Relaxed structures from a DFT study of interstitial C in Al8SbAs7 (F-43m)

They can include metastable forms and reference structures, such as a clean host or a free molecule. Learned potentials proposed many of the starting structures, and made any amorphous part.

A periodic cell (Al32As28CSb4, charge +2), relaxed in r2SCAN with forces of up to 0.35 eV/Å left:
65
Lattice="0 11.485 0 -11.485 0 0 0 0 11.485" pbc="T T T"
As -5.707 0.001 0.003
As -8.702 2.777 0.027
As -11.468 5.713 0.008
Sb -5.735 5.793 0.042
As -3.014 3.031 0.15
C -0.431 0.509 0.468
Al -10.305 1.326 1.341
Al -10.098 7.192 1.422
Al -7.193 10.088 1.401
Al -4.406 1.491 1.495
Al -7.305 4.236 1.495
Al -1.439 4.375 1.516
Al -4.175 7.294 1.535
Al -1.358 10.506 1.654
As -8.693 0.017 2.777
As -0.013 2.848 2.847
As -5.752 8.644 2.833
As -0.002 8.751 2.803
As -5.805 2.918 2.925
As -8.641 5.774 2.857
As -2.861 5.792 2.932
As -2.994 0.135 3.006
Al -7.305 1.49 4.237
Al -9.97 4.19 4.191
Al -1.464 7.319 4.234
Al -4.321 4.332 4.341
Al -7.14 7.157 4.265
Al -4.29 9.973 4.277
Al -10.005 10.061 4.295
Al -1.426 1.503 4.365
Sb -0.02 5.656 5.649
As -11.465 0.004 5.72
As -8.542 8.61 5.686
As -2.892 8.619 5.749
Sb -5.693 0.063 5.797
As -8.64 2.855 5.777
As -2.833 2.932 5.795
As -5.748 5.745 5.755
Al -9.818 7.01 7.027
Al -1.351 9.976 7.093
Al -10.099 1.426 7.199
Al -7.123 4.244 7.167
Al -4.306 7.162 7.175
Al -7.186 9.972 7.212
Al -4.135 1.544 7.297
Al -1.456 4.254 7.327
As -11.407 8.308 8.326
As -8.602 0.013 8.592
As -8.528 5.673 8.615
As -2.874 5.765 8.634
As -5.701 8.62 8.618
As -5.71 2.82 8.658
As -0.014 2.809 8.748
As -2.607 11.423 8.796
Al -9.692 9.56 9.535
Al -4.287 4.303 9.988
Al -1.368 7.122 10.026
Al -7.206 7.23 9.977
Al -7.183 1.413 10.105
Al -10.01 4.293 10.057
Al -4.274 10.042 10.068
Sb -0.539 10.545 10.477
Al -1.339 1.732 10.572
As -8.641 8.611 11.473
As -2.681 8.755 11.482

A periodic cell (Al32As28CSb4), relaxed in r2SCAN with forces of up to 0.23 eV/Å left:
65
Lattice="0 11.485 0 -11.485 0 0 0 0 11.485" pbc="T T T"
As -5.739 0.017 0.045
As -8.739 2.792 0.037
As -0.011 5.743 0.042
As -2.963 2.97 0.133
Sb -5.681 5.697 0.081
As -8.428 8.422 0.166
C -0.337 0.442 0.28
Al -10.399 1.334 1.31
Al -1.267 10.444 1.291
Al -4.356 1.469 1.52
Al -7.307 4.208 1.508
Al -1.468 4.364 1.52
Al -10.1 7.164 1.494
Al -4.174 7.331 1.476
Al -7.167 10.101 1.487
As -8.757 0.028 2.772
As -0.019 8.768 2.771
As -2.862 0.04 2.875
As -5.803 2.885 2.934
As -0.049 2.851 2.873
As -8.634 5.737 2.899
As -2.893 5.814 2.92
As -5.721 8.642 2.88
Al -7.346 1.478 4.232
Al -10.001 4.18 4.227
Al -1.488 7.354 4.222
Al -4.33 4.333 4.342
Al -7.153 7.17 4.293
Al -4.217 10.006 4.266
Al -10.067 10.072 4.302
Al -1.471 1.46 4.352
Sb -0.054 5.682 5.642
Sb -5.768 0.023 5.736
As -8.616 8.598 5.703
As -0.014 0.016 5.777
As -8.653 2.854 5.799
As -2.907 2.883 5.785
As -5.75 5.76 5.768
As -2.842 8.673 5.808
Al -9.931 7.064 7.09
Al -7.172 4.293 7.183
Al -4.298 7.192 7.182
Al -7.209 9.917 7.215
Al -10.147 1.455 7.254
Al -4.26 1.488 7.3
Al -1.516 4.258 7.283
Al -1.402 10.127 7.292
As -11.468 8.348 8.427
As -8.544 0.015 8.596
As -5.773 2.867 8.647
As -8.597 5.711 8.631
As -2.888 5.769 8.64
As -0.087 2.874 8.744
As -5.719 8.61 8.652
As -2.84 0.09 8.764
Al -9.458 9.239 9.675
Sb -11.1 11.06 9.948
Al -4.256 4.248 10.004
Al -7.137 7.135 10.021
Al -7.18 1.453 10.141
Al -10.072 4.307 10.074
Al -1.427 7.164 10.09
Al -4.293 10.086 10.074
Al -1.448 1.514 10.454
As -2.729 8.77 11.483

A periodic cell (Al32As28CSb4, atomic moments summing to 1 μB), relaxed in r2SCAN:
65
Lattice="0 11.485 0 -11.485 0 0 0 0 11.485" pbc="T T T"
As -5.748 0.03 0.026
As 0 5.782 0
As -8.607 8.635 0.016
As -2.908 8.611 0.007
Sb -5.821 5.647 0.139
Al -4.082 1.311 1.322
Al -1.401 4.339 1.443
Al -10.075 7.223 1.441
Al -10.042 1.479 1.474
Al -4.284 7.229 1.512
Al -1.472 9.946 1.49
Al -7.187 10.071 1.46
Al -7.491 4.197 1.586
As -11.48 2.896 2.888
C -6.883 2.905 2.874
As -8.705 5.833 2.921
As -2.803 5.819 2.876
As -11.475 8.63 2.89
As -5.75 8.64 2.889
As -8.708 11.436 2.859
As -2.776 11.44 2.89
As -5.036 2.773 3.012
Al -7.501 1.608 4.178
Al -1.396 1.448 4.337
Al -10.048 4.312 4.305
Al -7.185 7.199 4.316
Al -1.492 7.315 4.283
Al -10.078 10.045 4.341
Al -4.281 10.054 4.259
Al -4.082 4.463 4.474
Sb -5.818 0.152 5.635
As -11.483 0.007 5.78
As -8.71 2.931 5.83
As -2.777 2.894 5.83
As -5.749 5.759 5.754
Sb -0.041 5.812 5.798
As -8.604 8.641 5.758
As -2.915 8.664 5.765
Al -10.077 1.447 7.224
Al -4.279 1.527 7.219
Al -7.186 4.322 7.196
Al -4.333 7.206 7.2
Al -7.212 10.057 7.21
Al -1.455 10.072 7.194
Al -1.472 4.295 7.322
Al -9.981 7.275 7.264
As -8.603 0.025 8.624
As -2.911 0.017 8.605
As -11.478 2.894 8.639
As -5.75 2.897 8.633
As -8.607 5.766 8.632
As -5.761 8.636 8.633
As -0.015 8.64 8.631
As -2.91 5.776 8.655
Al -1.492 1.501 9.955
Al -10.076 4.341 10.044
Al -4.285 4.276 10.042
Al -9.98 10.007 9.996
Al -7.185 1.465 10.068
Al -7.22 7.216 10.051
Al -1.451 7.199 10.066
Al -4.331 10.068 10.063
As -8.705 2.863 11.433
As -2.805 2.908 11.45
Sb -0.04 11.473 11.461

A periodic cell (Al32As28CSb4, charge -2), relaxed in r2SCAN with forces of up to 0.19 eV/Å left:
65
Lattice="0 11.485 0 -11.485 0 0 0 0 11.485" pbc="T T T"
Sb -11.47 0 0.006
As -8.653 8.624 0.045
As -2.888 8.588 0.005
As -8.556 2.932 0.137
Sb -5.842 5.702 0.112
As -0.08 5.707 0.081
Al -4.051 1.077 1.204
Al -10.009 1.522 1.521
Al -1.623 4.255 1.505
Al -10.112 7.177 1.465
Al -4.288 7.224 1.526
Al -1.44 9.915 1.483
Al -7.21 10.069 1.478
Al -7.201 4.229 1.886
As -4.783 3.096 2.001
As -8.543 0.128 2.913
As -0.065 2.883 2.901
As -8.721 5.832 2.947
As -11.444 8.637 2.913
As -5.794 8.616 2.908
As -2.79 11.337 2.889
As -2.985 5.754 2.982
C -6.241 3.37 3.363
Al -7.147 1.872 4.184
Al -1.519 1.458 4.317
Al -4.692 4.231 4.268
Al -10.077 4.294 4.305
Al -1.553 7.291 4.252
Al -4.295 9.99 4.278
Al -10.027 10.147 4.317
Al -7.248 7.214 4.379
Sb -5.785 0.125 5.652
As -3.001 2.915 5.7
As -0.03 0.042 5.755
As -8.671 2.935 5.797
As -5.815 5.81 5.828
Sb -0.082 5.796 5.789
As -2.917 8.631 5.792
As -8.655 8.687 5.791
Al -10.049 1.461 7.174
Al -4.278 1.502 7.247
Al -1.585 4.256 7.235
Al -7.238 4.36 7.241
Al -4.349 7.176 7.22
Al -7.226 10.086 7.217
Al -1.447 10.052 7.171
Al -10.026 7.261 7.271
As -8.618 0.047 8.648
As -11.435 2.928 8.572
As -5.781 2.881 8.647
As -5.769 8.634 8.593
As -2.874 11.472 8.593
As -2.942 5.728 8.672
As -8.66 5.787 8.691
As -0.039 8.623 8.653
Al -1.377 1.463 9.868
Al -9.986 9.995 10.005
Al -4.309 9.999 10.015
Al -7.178 1.47 10.136
Al -4.302 4.207 10.104
Al -1.458 7.134 10.081
Al -7.233 7.267 10.055
Al -10.054 4.321 10.155
As -2.735 2.76 11.326
As -5.758 11.364 11.423

A periodic cell (Al32As28CSb4, charge -1, atomic moments summing to 0.5 μB), relaxed in r2SCAN with forces of up to 0.26 eV/Å left:
65
Lattice="0 11.485 0 -11.485 0 0 0 0 11.485" pbc="T T T"
Sb -11.48 0.008 0.006
As -8.627 8.617 0.039
As -2.89 8.594 0
As -8.55 2.923 0.139
As -0.05 5.728 0.058
Sb -5.797 5.645 0.151
Al -4.058 1.043 1.071
Al -10.008 1.523 1.522
Al -1.545 4.312 1.494
Al -10.092 7.185 1.457
Al -4.264 7.231 1.535
Al -1.452 9.931 1.484
Al -7.207 10.068 1.476
Al -7.225 4.219 1.899
As -4.756 2.932 2.231
As -8.558 0.112 2.906
As -0.048 2.898 2.898
As -11.45 8.637 2.905
As -5.786 8.622 2.898
As -2.813 11.396 2.861
As -8.7 5.836 2.958
As -2.96 5.767 2.981
C -6.26 3.334 3.395
Al -7.212 1.828 4.209
Al -1.513 1.482 4.313
Al -10.063 4.297 4.308
Al -4.694 4.291 4.295
Al -1.547 7.295 4.251
Al -4.298 10.019 4.26
Al -10.041 10.145 4.315
Al -7.242 7.239 4.383
As -0.041 0.049 5.742
Sb -5.805 0.12 5.665
As -3.006 2.926 5.699
As -8.686 2.929 5.815
As -5.832 5.831 5.838
Sb -0.082 5.796 5.788
As -8.667 8.687 5.788
As -2.914 8.653 5.772
Al -10.07 1.453 7.185
Al -4.28 1.509 7.238
Al -1.578 4.247 7.235
Al -7.245 4.359 7.237
Al -4.334 7.189 7.205
Al -7.236 10.061 7.23
Al -1.446 10.065 7.172
Al -10.023 7.258 7.278
As -8.625 0.04 8.639
As -11.449 2.92 8.588
As -5.784 2.889 8.632
As -5.778 8.596 8.607
As -0.032 8.634 8.646
As -2.887 11.477 8.592
As -2.918 5.747 8.655
As -8.66 5.771 8.696
Al -1.409 1.473 9.882
Al -4.284 4.228 10.042
Al -9.983 9.996 10.009
Al -4.311 9.982 9.993
Al -7.197 1.472 10.103
Al -7.225 7.207 10.077
Al -1.447 7.155 10.077
Al -10.048 4.309 10.15
As -2.746 2.816 11.342
As -5.794 11.345 11.369

A periodic cell (Al32As28CSb4, charge +1, atomic moments summing to 0.4 μB), relaxed in r2SCAN with forces of up to 0.12 eV/Å left:
65
Lattice="0 11.485 0 -11.485 0 0 0 0 11.485" pbc="T T T"
As -8.739 2.782 0.049
As -2.766 8.744 0.025
As -5.734 0.013 0.053
Sb -5.7 5.703 0.094
As -0.017 5.731 0.059
As -8.526 8.521 0.136
C -0.261 0.307 0.169
As -2.959 2.958 0.168
Al -1.256 10.387 1.248
Al -10.378 1.274 1.265
Al -4.369 1.457 1.54
Al -7.311 4.199 1.52
Al -1.464 4.363 1.547
Al -10.109 7.166 1.494
Al -4.191 7.314 1.511
Al -7.172 10.102 1.491
As -8.753 0.029 2.78
As -2.831 0.037 2.843
As -0.036 2.82 2.848
As -0.026 8.758 2.779
As -8.64 5.741 2.894
As -5.738 8.643 2.89
As -5.808 2.882 2.951
As -2.885 5.813 2.951
Al -7.35 1.476 4.244
Al -10.022 4.204 4.226
Al -1.484 7.354 4.247
Al -4.217 10.018 4.239
Al -1.469 1.461 4.34
Al -7.161 7.162 4.296
Al -10.072 10.071 4.295
Al -4.337 4.336 4.353
Sb -5.756 0.022 5.74
Sb -0.036 5.722 5.713
As -8.622 8.603 5.701
As -0.015 0.016 5.765
As -8.658 2.878 5.787
As -2.898 2.888 5.781
As -5.758 5.761 5.779
As -2.876 8.671 5.799
Al -10.142 1.483 7.209
Al -7.174 4.299 7.19
Al -9.913 7.13 7.167
Al -4.301 7.178 7.192
Al -7.18 9.888 7.195
Al -1.464 10.134 7.228
Al -4.252 1.5 7.297
Al -1.514 4.246 7.293
As -0.032 8.455 8.539
As -8.506 0.049 8.588
As -5.762 2.877 8.652
As -8.595 5.713 8.661
As -2.88 5.763 8.651
As -5.718 8.592 8.667
As -2.843 0.079 8.775
As -0.083 2.849 8.771
Al -9.254 9.209 9.468
Sb -11.121 11.138 9.7
Al -4.253 4.252 10.024
Al -10.069 4.303 10.098
Al -7.16 7.155 10.064
Al -4.304 10.068 10.091
Al -7.151 1.477 10.169
Al -1.464 7.145 10.15
Al -1.481 1.489 10.49

A periodic cell (Al32As28CSb4, charge +2), relaxed in r2SCAN with forces of up to 0.20 eV/Å left:
65
Lattice="0 11.485 0 -11.485 0 0 0 0 11.485" pbc="T T T"
As -2.866 2.914 0.002
Sb -5.82 5.691 0.06
Al -4.055 1.189 1.255
Al -10.059 1.482 1.426
Al -1.39 4.319 1.428
Al -10.054 7.184 1.413
Al -1.446 9.919 1.438
Al -7.178 10.029 1.414
Al -7.413 4.211 1.538
Al -4.29 7.226 1.47
As -2.867 5.744 2.835
As -8.74 11.394 2.784
As -11.468 2.888 2.866
C -6.802 2.885 2.853
As -8.662 5.795 2.905
As -5.749 8.624 2.859
As -0.001 8.582 2.854
As -2.744 11.42 2.868
As -5.162 2.376 3.399
Al -7.696 1.633 4.108
Al -4.252 10.012 4.2
Al -1.365 1.441 4.314
Al -10.06 4.327 4.27
Al -7.17 7.191 4.292
Al -1.539 7.283 4.252
Al -10.11 10.017 4.32
Al -4.055 4.493 4.565
Sb -5.729 0.261 5.496
As -8.598 8.644 5.709
As -2.923 8.659 5.745
As -2.738 2.885 5.821
As -8.74 2.962 5.834
As -5.755 5.764 5.759
Sb -0.047 5.823 5.762
As -0.004 11.474 5.761
Al -10.107 1.428 7.216
Al -4.245 1.555 7.229
Al -7.177 4.333 7.201
Al -4.321 7.207 7.189
Al -9.981 7.279 7.232
Al -7.254 10.083 7.154
Al -1.452 10.058 7.177
Al -1.445 4.318 7.319
As -8.596 0.04 8.594
As -2.919 0.006 8.578
As -11.483 2.896 8.648
As -5.747 2.895 8.612
As -8.623 5.764 8.603
As -2.902 5.774 8.638
As -0.012 8.631 8.605
As -5.763 8.675 8.561
Al -7.168 1.46 10.044
Al -1.533 1.5 9.951
Al -10.055 4.336 10.048
Al -4.29 4.283 10.01
Al -7.245 7.248 9.983
Al -1.438 7.19 10.046
Al -9.982 10.002 9.957
Al -4.319 10.047 10.03
As -8.663 2.846 11.439
Sb -0.046 11.472 11.413
As 0.001 5.763 11.471
As -8.623 8.627 11.467
As -2.901 8.599 11.464
As -5.756 11.475 11.472

A periodic cell (Al32As28CSb4, charge +1, atomic moments summing to 0.5 μB), relaxed in r2SCAN with forces of up to 0.26 eV/Å left:
65
Lattice="0 11.485 0 -11.485 0 0 0 0 11.485" pbc="T T T"
As -5.733 0.002 0.006
Sb -5.668 5.818 0.05
As -8.608 8.613 0.023
Al -4.307 1.459 1.412
Al -10.055 1.585 1.422
Al -1.416 4.299 1.404
Al -10.077 7.184 1.433
Al -1.444 10.019 1.411
Al -7.38 10.267 1.373
Al -7.203 4.292 1.473
Al -4.035 7.294 1.516
As -2.74 0.117 2.789
As -5.746 2.876 2.846
C -4.541 8.606 2.826
As -8.784 0.103 2.861
As -11.473 2.924 2.856
As -2.807 5.682 2.87
As -8.609 5.769 2.861
As -0.024 8.619 2.854
As -6.288 9.008 3.265
Al -3.759 9.846 4.095
Al -7.256 1.485 4.188
Al -9.944 4.233 4.247
Al -1.377 1.487 4.303
Al -4.32 4.316 4.269
Al -1.441 7.174 4.254
Al -10.126 10.061 4.315
Al -7.357 7.102 4.517
Sb -5.779 11.186 5.428
As -8.568 2.851 5.748
As -2.907 2.851 5.696
As -5.728 5.744 5.748
As -0.009 0.027 5.761
Sb -11.46 5.677 5.755
As -2.73 8.546 5.842
As -8.766 8.605 5.82
Al -4.267 1.392 7.105
Al -10.036 1.434 7.173
Al -1.52 4.212 7.221
Al -7.159 4.299 7.181
Al -4.304 7.173 7.187
Al -7.257 9.946 7.21
Al -1.369 10.049 7.223
Al -10.047 7.18 7.305
As -5.725 2.812 8.547
As -8.566 0.01 8.583
As -11.477 2.868 8.592
As -8.587 5.73 8.634
As -2.862 5.734 8.595
As -5.75 8.605 8.6
As -2.916 11.45 8.563
As -11.459 8.609 8.655
Al -1.53 1.494 9.926
Al -7.158 1.436 10.04
Al -4.247 4.25 9.976
Al -10.048 4.306 10.042
Al -7.212 7.231 10.016
Al -1.409 7.156 10.026
Al -9.943 9.997 9.972
Al -4.326 10.03 10.039
Sb -11.462 0.035 11.395
As -2.803 8.637 11.39
As -8.579 2.905 11.46
As -2.864 2.868 11.456
As -11.472 5.739 11.469

A periodic cell (Al32As28CSb4, charge -1, atomic moments summing to 0.5 μB), relaxed in r2SCAN with forces of up to 0.18 eV/Å left:
65
Lattice="0 11.485 0 -11.485 0 0 0 0 11.485" pbc="T T T"
As -0.038 5.792 0.01
As -8.624 8.683 0.019
As -8.61 3.02 0.067
Sb -5.824 5.709 0.095
Al -3.924 1.101 1.148
Al -10.081 7.235 1.423
Al -7.157 10.148 1.433
Al -9.979 1.569 1.488
Al -1.469 4.358 1.453
Al -4.278 7.256 1.472
Al -1.431 9.954 1.46
As -5.905 2.09 1.857
Al -7.223 4.296 1.853
As -8.545 0.158 2.905
As -0.019 2.931 2.875
As -2.996 5.705 2.889
As -8.709 5.885 2.934
As -11.478 8.623 2.886
As -5.765 8.661 2.865
As -2.737 11.411 2.897
C -6.164 3.381 3.302
Al -7.168 1.916 4.24
Al -4.669 4.257 4.229
Al -1.581 7.249 4.22
Al -4.29 10.052 4.238
Al -1.444 1.504 4.319
Al -10.06 4.343 4.288
Al -7.231 7.277 4.346
Al -10.045 10.158 4.275
Sb -5.794 0.148 5.651
As -0.006 0.063 5.736
As -2.993 2.932 5.653
As -2.915 8.657 5.735
As -8.693 2.988 5.812
As -5.821 5.818 5.759
Sb -0.082 5.824 5.765
As -8.655 8.725 5.759
Al -4.346 7.185 7.146
Al -1.436 10.087 7.134
Al -10.066 1.481 7.185
Al -4.272 1.527 7.22
Al -1.59 4.277 7.186
Al -7.229 4.398 7.223
Al -10.021 7.303 7.235
Al -7.244 10.113 7.215
As -5.789 8.6 8.543
As -2.868 0.019 8.57
As -8.606 0.102 8.648
As -5.767 2.918 8.621
As -0.022 2.939 8.556
As -2.924 5.771 8.618
As -0.028 8.668 8.617
As -8.673 5.813 8.651
Al -1.445 1.516 9.916
Al -4.291 9.962 9.916
Al -4.301 4.28 10.03
Al -1.449 7.188 10.036
Al -7.253 7.259 10.04
Al -9.985 10.046 9.979
Al -10.105 4.345 10.079
Al -7.156 1.524 10.156
As -5.678 11.353 11.307
As -2.782 2.902 11.401
Sb -11.472 0.05 11.482
As -2.874 8.621 11.454

A periodic cell (Al32As28CSb4, charge -2), relaxed in r2SCAN with forces of up to 0.19 eV/Å left:
65
Lattice="0 11.485 0 -11.485 0 0 0 0 11.485" pbc="T T T"
As -11.464 5.736 0.031
Sb -5.742 5.783 0.018
As -8.571 8.648 0.07
As -2.783 8.647 0.114
Sb -0.087 11.449 0.125
Al -4.564 1.801 1.156
Al -10.006 1.481 1.508
Al -7.303 4.323 1.487
Al -1.414 4.316 1.478
Al -10.037 7.183 1.457
Al -4.236 7.265 1.534
Al -7.037 10.102 1.502
Al -1.551 10.119 1.885
As -3.836 11.282 1.973
As -0.086 2.769 2.913
As -5.816 3.012 2.882
As -8.668 5.741 2.907
As -2.847 5.75 2.908
As -11.413 8.578 2.927
As -8.586 11.482 2.895
As -5.666 8.62 2.99
C -2.385 11.067 3.399
Al -7.188 1.485 4.246
Al -3.901 10.112 4.227
Al -1.523 1.081 4.25
Al -10.04 4.178 4.25
Al -4.283 4.313 4.34
Al -7.139 7.142 4.307
Al -1.449 7.227 4.312
Al -10.001 10.02 4.365
As -2.85 2.771 5.682
As -8.604 2.851 5.749
Sb -5.649 11.458 5.684
Sb -11.459 5.698 5.788
As -5.719 5.738 5.776
As -8.553 8.581 5.781
As -2.83 8.571 5.836
As -11.447 11.428 5.799
Al -10.068 1.413 7.171
Al -4.259 1.489 7.246
Al -1.515 4.181 7.21
Al -7.182 4.32 7.167
Al -4.301 7.182 7.21
Al -7.164 10.003 7.238
Al -1.4 10.016 7.246
Al -9.978 7.233 7.269
As -11.483 2.851 8.631
As -5.767 2.893 8.602
As -8.596 5.744 8.643
As -2.852 5.743 8.582
As -8.672 11.456 8.583
As -2.865 0.005 8.654
As -11.465 8.579 8.692
As -5.684 8.644 8.673
Al -4.277 4.331 9.939
Al -7.303 1.466 9.952
Al -1.496 1.485 10.047
Al -7.231 7.282 10.015
Al -10.071 4.319 10.062
Al -1.461 7.149 10.12
Al -10.017 9.999 10.09
Al -4.263 10.104 10.197
As -5.905 0.091 11.331
As -2.853 3.028 11.402
As -8.648 2.887 11.483

A periodic cell (Al32As28CSb4, charge -1, atomic moments summing to 0.5 μB), relaxed in r2SCAN with forces of up to 0.25 eV/Å left:
65
Lattice="0 11.485 0 -11.485 0 0 0 0 11.485" pbc="T T T"
As -8.65 2.89 0.001
As -11.476 5.727 0.036
Sb -5.735 5.779 0.029
As -8.583 8.631 0.05
As -2.771 8.643 0.097
Sb -0.076 11.43 0.13
Al -4.682 1.844 1.184
Al -10.015 1.49 1.508
Al -7.319 4.337 1.489
Al -1.425 4.298 1.481
Al -10.039 7.174 1.45
Al -4.218 7.272 1.52
Al -7.112 10.099 1.462
Al -1.499 10.026 1.876
As -3.729 11.334 1.901
As -0.084 2.772 2.922
As -5.865 3.032 2.927
As -2.851 5.747 2.904
As -8.652 5.774 2.913
As -5.631 8.7 2.939
As -8.604 11.484 2.893
As -11.388 8.547 2.961
C -2.409 11.079 3.328
Al -1.536 1.096 4.254
Al -7.217 1.474 4.269
Al -10.023 4.185 4.251
Al -4.284 4.324 4.346
Al -7.117 7.202 4.306
Al -1.438 7.19 4.316
Al -3.87 10.073 4.275
Al -9.998 10.026 4.375
As -2.858 2.774 5.681
Sb -5.637 11.453 5.678
As -8.612 2.851 5.765
Sb -11.448 5.681 5.801
As -5.718 5.762 5.766
As -8.549 8.597 5.785
As -2.794 8.553 5.846
As -11.46 11.435 5.789
Al -10.083 1.418 7.176
Al -4.26 1.491 7.248
Al -1.512 4.173 7.22
Al -7.178 4.329 7.163
Al -4.303 7.185 7.219
Al -7.162 10.009 7.241
Al -9.966 7.23 7.265
Al -1.386 10.022 7.255
As -0.011 2.84 8.648
As -5.763 2.897 8.6
As -8.596 5.738 8.644
As -2.85 5.741 8.592
As -8.671 11.462 8.576
As -2.867 -0.001 8.651
As -11.456 8.578 8.682
As -5.689 8.646 8.675
Al -7.309 1.48 9.945
Al -4.271 4.316 9.953
Al -7.224 7.266 10.011
Al -1.504 1.465 10.06
Al -10.076 4.316 10.062
Al -1.44 7.148 10.109
Al -10.012 9.999 10.072
Al -4.267 10.096 10.181
As -5.914 0.095 11.332
As -2.881 2.98 11.435

A periodic cell (Al32As28CSb4, charge +2), relaxed in r2SCAN with forces of up to 0.20 eV/Å left:
65
Lattice="0 11.485 0 -11.485 0 0 0 0 11.485" pbc="T T T"
As -5.765 0.028 0.036
As -2.774 2.86 0.035
As -11.474 5.817 0.034
As -8.578 3.053 0.08
As -3.028 8.53 0.059
As -8.577 8.607 0.055
Sb -0.006 11.482 0.073
C -6.077 5.914 0.351
Al -4.654 7 1.308
Al -4.371 1.447 1.494
Al -9.986 1.553 1.547
Al -1.407 4.422 1.475
Al -10.133 7.323 1.482
Al -1.631 9.998 1.515
Al -7.215 10.085 1.49
Al -7.305 4.848 1.594
As -2.993 5.79 2.785
As -8.641 0.04 2.915
As -2.924 0.065 2.917
As -0.024 2.93 2.894
As -5.806 3.053 2.854
As -5.783 8.604 2.851
As -0.085 8.716 2.91
As -8.779 5.966 3.051
Al -1.59 7.28 4.212
Al -4.296 9.992 4.242
Al -1.435 1.464 4.328
Al -7.272 1.554 4.261
Al -10.042 4.278 4.313
Al -4.308 4.387 4.329
Al -7.212 7.323 4.407
Al -10.097 10.111 4.366
As -2.866 2.93 5.745
As -5.761 5.814 5.745
Sb -11.474 5.878 5.747
Sb -5.798 -0.001 5.766
As -0.028 0.055 5.785
As -8.625 2.929 5.781
As -8.639 8.72 5.84
As -2.911 8.654 5.76
Al -4.175 1.43 7.17
Al -10.059 1.465 7.193
Al -1.429 4.315 7.185
Al -7.206 4.423 7.162
Al -4.386 7.26 7.183
Al -1.428 10.052 7.183
Al -9.937 7.28 7.346
Al -7.243 9.998 7.387
As -5.767 2.86 8.528
As -11.473 2.934 8.626
As -2.797 5.909 8.553
As -2.875 11.46 8.636
As -8.648 0.062 8.677
As -0.002 8.655 8.665
As -8.513 5.789 8.752
As -5.788 8.531 8.785
Al -3.628 3.88 9.384
Al -1.408 1.43 9.938
Al -7.228 1.443 10.125
Al -10.055 4.387 10.07
Al -1.426 7.261 10.14
Al -9.97 9.991 10.053
Al -4.334 10.041 10.091
Al -7.037 7.001 10.414
Sb -5.585 3.869 11.33

A periodic cell (Al32As28CSb4, charge -1, atomic moments summing to 0.5 μB), relaxed in r2SCAN with forces of up to 0.27 eV/Å left:
65
Lattice="0 11.485 0 -11.485 0 0 0 0 11.485" pbc="T T T"
As -0.042 5.752 0.045
As -8.631 8.65 0.039
As -8.555 2.925 0.105
Sb -5.812 5.682 0.108
Al -4.047 1.077 1.066
Al -10.016 1.531 1.504
Al -1.513 4.322 1.476
Al -10.057 7.172 1.456
Al -4.285 7.24 1.499
Al -1.381 9.863 1.457
Al -7.196 10.114 1.47
Al -7.177 4.191 1.825
As -2.712 11.331 2.806
As -8.566 0.144 2.911
As -0.05 2.906 2.888
As -3.012 5.7 2.922
As -8.663 5.8 2.931
As -11.443 8.571 2.923
As -5.78 8.646 2.88
As -4.763 2.071 3.042
C -6.217 3.363 3.305
Al -7.244 1.905 4.198
Al -4.27 10.046 4.222
Al -1.56 1.501 4.296
Al -10.074 4.318 4.297
Al -4.706 4.298 4.279
Al -1.585 7.227 4.257
Al -10.061 10.156 4.314
Al -7.243 7.249 4.353
Sb -5.79 0.149 5.64
As -0.062 0.075 5.734
As -2.966 2.99 5.746
As -8.71 2.967 5.832
As -5.832 5.849 5.818
Sb -0.08 5.796 5.797
As -8.66 8.705 5.768
As -2.92 8.652 5.751
Al -10.095 1.462 7.187
Al -4.269 1.542 7.222
Al -7.243 4.391 7.229
Al -4.335 7.202 7.192
Al -7.218 10.077 7.206
Al -1.452 10.08 7.157
Al -1.542 4.258 7.29
Al -10.025 7.284 7.253
As -8.627 0.047 8.606
As -2.894 0.017 8.592
As -11.456 2.913 8.643
As -5.787 2.911 8.615
As -2.911 5.776 8.647
As -5.774 8.611 8.598
As -0.034 8.653 8.629
As -8.669 5.799 8.681
Al -1.461 1.496 9.942
Al -4.309 4.278 10.013
Al -9.982 10.015 9.987
Al -4.316 10.006 9.986
Al -7.209 1.484 10.06
Al -10.044 4.326 10.142
Al -7.243 7.242 10.061
Al -1.446 7.173 10.059
As -2.832 2.883 11.396
As -5.792 11.395 11.352
Sb -11.477 0.009 11.481
As -2.887 8.599 11.47
